Formula, Space group, Functional, Result
Ti2Pd3, #63, r2SCAN meta-GGA, "signed spin polarisation of the current (majority +, minority −) 0.00 %; min. plasma freq. over all directions 2.68 eV; maximum plasma frequency over all directions 3.24 eV; bulk resistivity times mean free path, ρ0λ 17.2 10⁻¹⁶ Ω m²; product of bulk resistivity and mean free path along the most favourable axis 14.8 10⁻¹⁶ Ω m²; worst-axis ρλ product 21.9 10⁻¹⁶ Ω m²"
TiFeAs, #189, r2SCAN meta-GGA, "signed spin polarisation of the current (majority +, minority −) 0.00 %; min. plasma freq. over all directions 1.23 eV; maximum plasma frequency over all directions 2.41 eV; bulk resistivity times mean free path, ρ0λ 32.1 10⁻¹⁶ Ω m²; product of bulk resistivity and mean free path along the most favourable axis 17.5 10⁻¹⁶ Ω m²; worst-axis ρλ product 55.0 10⁻¹⁶ Ω m²"
YPdGa, #62, DFT (PBEsol), "signed spin polarisation of the current (majority +, minority −) 0.00 %"
BaPd2Al, #59, r²SCAN+rVV10, "signed spin polarisation of the current (majority +, minority −) 0.00 %; vF (rms) 6.72 10⁵ m/s; min. plasma freq. over all directions 1.95 eV; bulk resistivity times mean free path, ρ0λ 21.0 10⁻¹⁶ Ω m²; product of bulk resistivity and mean free path along the most favourable axis 14.6 10⁻¹⁶ Ω m²; worst-axis ρλ product 57.3 10⁻¹⁶ Ω m²"
Ti2NbO6, P42/mnm, r²SCAN+rVV10, "signed spin polarisation of the current (majority +, minority −) 99 %; vF (rms) 2.95 10⁵ m/s; min. plasma freq. over all directions 2.54 eV; bulk resistivity times mean free path, ρ0λ 22.3 10⁻¹⁶ Ω m²; product of bulk resistivity and mean free path along the most favourable axis 18.4 10⁻¹⁶ Ω m²; worst-axis ρλ product 25.0 10⁻¹⁶ Ω m²"
Sr2Au3Sb, Imm2, r2SCAN meta-GGA, "signed spin polarisation of the current (majority +, minority −) 0.00 %; min. plasma freq. over all directions 0.86 eV; maximum plasma frequency over all directions 4.80 eV; bulk resistivity times mean free path, ρ0λ 30.9 10⁻¹⁶ Ω m²; product of bulk resistivity and mean free path along the most favourable axis 18.7 10⁻¹⁶ Ω m²; worst-axis ρλ product 585.9 10⁻¹⁶ Ω m²"
SrPtCd4, #187, r2SCAN meta-GGA, "signed spin polarisation of the current (majority +, minority −) 0.00 %; min. plasma freq. over all directions 4.74 eV; maximum plasma frequency over all directions 6.61 eV; bulk resistivity times mean free path, ρ0λ 13.7 10⁻¹⁶ Ω m²; product of bulk resistivity and mean free path along the most favourable axis 9.8 10⁻¹⁶ Ω m²; worst-axis ρλ product 17.1 10⁻¹⁶ Ω m²"
Y2Ga3, Cmcm, r2SCAN meta-GGA, "signed spin polarisation of the current (majority +, minority −) 8 %; min. plasma freq. over all directions 1.98 eV; maximum plasma frequency over all directions 3.93 eV; bulk resistivity times mean free path, ρ0λ 23.9 10⁻¹⁶ Ω m²; product of bulk resistivity and mean free path along the most favourable axis 15.0 10⁻¹⁶ Ω m²; worst-axis ρλ product 59.4 10⁻¹⁶ Ω m²"
IrCu3, #62, r2SCAN meta-GGA, "signed spin polarisation of the current (majority +, minority −) 0.00 %; min. plasma freq. over all directions 2.72 eV; maximum plasma frequency over all directions 4.07 eV; bulk resistivity times mean free path, ρ0λ 17.2 10⁻¹⁶ Ω m²; product of bulk resistivity and mean free path along the most favourable axis 14.9 10⁻¹⁶ Ω m²; worst-axis ρλ product 23.8 10⁻¹⁶ Ω m²"
YAu3, #59, r2SCAN meta-GGA, "signed spin polarisation of the current (majority +, minority −) 0.00 %; min. plasma freq. over all directions 4.37 eV; maximum plasma frequency over all directions 4.99 eV; bulk resistivity times mean free path, ρ0λ 17.0 10⁻¹⁶ Ω m²; product of bulk resistivity and mean free path along the most favourable axis 14.9 10⁻¹⁶ Ω m²; worst-axis ρλ product 20.1 10⁻¹⁶ Ω m²"
Sr5Nb5O17, #58, r2SCAN meta-GGA, "signed spin polarisation of the current (majority +, minority −) 0.00 %; min. plasma freq. over all directions 0.14 eV; maximum plasma frequency over all directions 2.42 eV; bulk resistivity times mean free path, ρ0λ 86.7 10⁻¹⁶ Ω m²; product of bulk resistivity and mean free path along the most favourable axis 31.9 10⁻¹⁶ Ω m²; vF (rms) 2.70 10⁵ m/s"
Pd2Si, #139, r2SCAN meta-GGA, "signed spin polarisation of the current (majority +, minority −) 0.00 %; min. plasma freq. over all directions 6.22 eV; maximum plasma frequency over all directions 8.59 eV; bulk resistivity times mean free path, ρ0λ 9.9 10⁻¹⁶ Ω m²; product of bulk resistivity and mean free path along the most favourable axis 6.7 10⁻¹⁶ Ω m²; worst-axis ρλ product 13.0 10⁻¹⁶ Ω m²"
RaRhP, P213, r2SCAN meta-GGA, "signed spin polarisation of the current (majority +, minority −) 0.00 %; min. plasma freq. over all directions 2.26 eV; maximum plasma frequency over all directions 2.26 eV; bulk resistivity times mean free path, ρ0λ 40.8 10⁻¹⁶ Ω m²; product of bulk resistivity and mean free path along the most favourable axis 40.8 10⁻¹⁶ Ω m²; worst-axis ρλ product 40.8 10⁻¹⁶ Ω m²"
LaMg8Al4, #139, r2SCAN meta-GGA, "signed spin polarisation of the current (majority +, minority −) 0.00 %; min. plasma freq. over all directions 3.90 eV; maximum plasma frequency over all directions 6.10 eV; bulk resistivity times mean free path, ρ0λ 15.8 10⁻¹⁶ Ω m²; product of bulk resistivity and mean free path along the most favourable axis 10.3 10⁻¹⁶ Ω m²; worst-axis ρλ product 21.5 10⁻¹⁶ Ω m²"
ZrIr, #63, r2SCAN meta-GGA, "signed spin polarisation of the current (majority +, minority −) 0.00 %; min. plasma freq. over all directions 2.41 eV; maximum plasma frequency over all directions 5.79 eV; bulk resistivity times mean free path, ρ0λ 17.4 10⁻¹⁶ Ω m²; product of bulk resistivity and mean free path along the most favourable axis 9.8 10⁻¹⁶ Ω m²; worst-axis ρλ product 47.0 10⁻¹⁶ Ω m²"
ZrVSi, #129, r²SCAN+D4, "signed spin polarisation of the current (majority +, minority −) 0.00 %; vF (rms) 4.52 10⁵ m/s; plasma frequency ωp along a 4.09 eV; b-axis plasma frequency 4.09 eV; intraband plasma frequency for c-axis polarisation 2.70 eV; min. plasma freq. over all directions 2.70 eV"
ZrSi2-type LuGe2, -, r2SCAN meta-GGA, "signed spin polarisation of the current (majority +, minority −) 0.00 %; min. plasma freq. over all directions 3.91 eV; maximum plasma frequency over all directions 6.92 eV; bulk resistivity times mean free path, ρ0λ 13.3 10⁻¹⁶ Ω m²; product of bulk resistivity and mean free path along the most favourable axis 9.6 10⁻¹⁶ Ω m²; worst-axis ρλ product 23.6 10⁻¹⁶ Ω m²"
TiAl3C3, #194, r2SCAN meta-GGA, "signed spin polarisation of the current (majority +, minority −) 0.00 %; min. plasma freq. over all directions 0.69 eV; maximum plasma frequency over all directions 4.57 eV; bulk resistivity times mean free path, ρ0λ 19.3 10⁻¹⁶ Ω m²; product of bulk resistivity and mean free path along the most favourable axis 13.0 10⁻¹⁶ Ω m²; worst-axis ρλ product 545.8 10⁻¹⁶ Ω m²"
HoPdGa, #62, DFT (PBEsol), "signed spin polarisation of the current (majority +, minority −) 0.00 %"
TiCd, #129, r2SCAN meta-GGA, "signed spin polarisation of the current (majority +, minority −) 0.00 %; min. plasma freq. over all directions 3.78 eV; maximum plasma frequency over all directions 4.41 eV; bulk resistivity times mean free path, ρ0λ 16.0 10⁻¹⁶ Ω m²; product of bulk resistivity and mean free path along the most favourable axis 14.4 10⁻¹⁶ Ω m²; worst-axis ρλ product 20.6 10⁻¹⁶ Ω m²"
Nb3Al2, #127, r²SCAN+rVV10, "signed spin polarisation of the current (majority +, minority −) 0.00 %; vF (rms) 4.85 10⁵ m/s; min. plasma freq. over all directions 2.80 eV; bulk resistivity times mean free path, ρ0λ 19.0 10⁻¹⁶ Ω m²; product of bulk resistivity and mean free path along the most favourable axis 10.7 10⁻¹⁶ Ω m²; worst-axis ρλ product 31.3 10⁻¹⁶ Ω m²"
Sc2RuRh, #225, r2SCAN meta-GGA, "signed spin polarisation of the current (majority +, minority −) 0.00 %; min. plasma freq. over all directions 6.46 eV; maximum plasma frequency over all directions 6.46 eV; bulk resistivity times mean free path, ρ0λ 9.3 10⁻¹⁶ Ω m²; product of bulk resistivity and mean free path along the most favourable axis 9.3 10⁻¹⁶ Ω m²; worst-axis ρλ product 9.3 10⁻¹⁶ Ω m²"
La3Nb8O24, #12, r2SCAN meta-GGA, "signed spin polarisation of the current (majority +, minority −) 0.00 %; min. plasma freq. over all directions 0.10 eV; maximum plasma frequency over all directions 2.41 eV; bulk resistivity times mean free path, ρ0λ 68.4 10⁻¹⁶ Ω m²; product of bulk resistivity and mean free path along the most favourable axis 43.6 10⁻¹⁶ Ω m²; vF (rms) 4.95 10⁵ m/s"
Pd4Cu3, #12, r2SCAN meta-GGA, "signed spin polarisation of the current (majority +, minority −) 0.00 %; min. plasma freq. over all directions 3.72 eV; maximum plasma frequency over all directions 4.33 eV; bulk resistivity times mean free path, ρ0λ 13.9 10⁻¹⁶ Ω m²; product of bulk resistivity and mean free path along the most favourable axis 12.8 10⁻¹⁶ Ω m²; worst-axis ρλ product 16.4 10⁻¹⁶ Ω m²"
Y4RuIn3, #123, r2SCAN meta-GGA, "signed spin polarisation of the current (majority +, minority −) -14 %; min. plasma freq. over all directions 3.48 eV; maximum plasma frequency over all directions 3.61 eV; bulk resistivity times mean free path, ρ0λ 22.8 10⁻¹⁶ Ω m²; product of bulk resistivity and mean free path along the most favourable axis 19.7 10⁻¹⁶ Ω m²; worst-axis ρλ product 24.8 10⁻¹⁶ Ω m²"
CaAg2In, #225, r2SCAN meta-GGA, "signed spin polarisation of the current (majority +, minority −) 0.00 %; min. plasma freq. over all directions 6.42 eV; maximum plasma frequency over all directions 6.42 eV; bulk resistivity times mean free path, ρ0λ 11.6 10⁻¹⁶ Ω m²; product of bulk resistivity and mean free path along the most favourable axis 11.6 10⁻¹⁶ Ω m²; worst-axis ρλ product 11.6 10⁻¹⁶ Ω m²"
La5IrS4, #87, r2SCAN meta-GGA, "signed spin polarisation of the current (majority +, minority −) 0.00 %; min. plasma freq. over all directions 2.09 eV; maximum plasma frequency over all directions 2.50 eV; bulk resistivity times mean free path, ρ0λ 24.8 10⁻¹⁶ Ω m²; product of bulk resistivity and mean free path along the most favourable axis 19.6 10⁻¹⁶ Ω m²; worst-axis ρλ product 28.6 10⁻¹⁶ Ω m²"
Ag2Te3, Fdd2, r²SCAN+rVV10, "signed spin polarisation of the current (majority +, minority −) 0.00 %; vF (rms) 4.63 10⁵ m/s; min. plasma freq. over all directions 1.96 eV; bulk resistivity times mean free path, ρ0λ 31.9 10⁻¹⁶ Ω m²; product of bulk resistivity and mean free path along the most favourable axis 25.9 10⁻¹⁶ Ω m²; worst-axis ρλ product 55.4 10⁻¹⁶ Ω m²"
Ca2PtAg, P21/m, r2SCAN meta-GGA, "signed spin polarisation of the current (majority +, minority −) 0.00 %; min. plasma freq. over all directions 3.28 eV; maximum plasma frequency over all directions 4.40 eV; bulk resistivity times mean free path, ρ0λ 21.3 10⁻¹⁶ Ω m²; product of bulk resistivity and mean free path along the most favourable axis 17.6 10⁻¹⁶ Ω m²; worst-axis ρλ product 31.0 10⁻¹⁶ Ω m²"
HfRu, Fd-3m, r2SCAN meta-GGA, "signed spin polarisation of the current (majority +, minority −) -3 %; min. plasma freq. over all directions 5.99 eV; maximum plasma frequency over all directions 5.99 eV; bulk resistivity times mean free path, ρ0λ 8.4 10⁻¹⁶ Ω m²; product of bulk resistivity and mean free path along the most favourable axis 8.4 10⁻¹⁶ Ω m²; worst-axis ρλ product 8.4 10⁻¹⁶ Ω m²"
gamma TiAl, -, r2SCAN meta-GGA, "signed spin polarisation of the current (majority +, minority −) 0.00 %; min. plasma freq. over all directions 3.68 eV; maximum plasma frequency over all directions 4.50 eV; bulk resistivity times mean free path, ρ0λ 11.1 10⁻¹⁶ Ω m²; product of bulk resistivity and mean free path along the most favourable axis 10.1 10⁻¹⁶ Ω m²; worst-axis ρλ product 13.8 10⁻¹⁶ Ω m²"
Ru2Si, #62, r2SCAN meta-GGA, "signed spin polarisation of the current (majority +, minority −) 0.00 %; min. plasma freq. over all directions 2.94 eV; maximum plasma frequency over all directions 4.45 eV; bulk resistivity times mean free path, ρ0λ 12.5 10⁻¹⁶ Ω m²; product of bulk resistivity and mean free path along the most favourable axis 9.1 10⁻¹⁶ Ω m²; worst-axis ρλ product 16.0 10⁻¹⁶ Ω m²"